formula	space group	functional	remark	enthalpy of mixing ΔH_mix with respect to pure Im-3m strontium and Im-3m lithium [meV atom⁻¹]
SrLi3	Fm-3m, No. 225	LDA (VWN)	doubtful: it includes the strain energy of another functional's geometry	86.85